Computed values

Within r²SCAN-D4/SMD//B3LYP-D4 with 12 explicit outer waters, the protolytic equilibrium [Co(C₂H₅O₇P₂)(H₂O)₃] ⇌ [Co(C₂H₄O₇P₂)(H₂O)₃]⁻ + H⁺ in aqueous medium (ligand, in any protonation state: 1-hydroxyethane-1,1-diphosphonate) (remark: the same calculation in ωB97M-V/SMD missed its lab check; the method's mean absolute error on like measurements is 2.6 log units; a ligand is largely a radical, so the oxidation state is only formal) is found to have a pKa (25 °C) of 1.5.

Within ωB97M-V/C-PCM//B3LYP-D4, H₃O⁺-assisted cleavage of the Ge–O bond by HF in water for the Ge(OGeH₃)(OH)₂-OGeH₃ cluster model of GeO₂ (extra explicit H2O: 3, etchant: 1 mol/L, preassociated, mechanism: associative) (remark: this method missed its lab check; the change with temperature is unreliable) is found to have a log10(k_Eyring/s⁻¹) per bond at 80 °C with 1 mol/L pre-associated etchant of 5.5.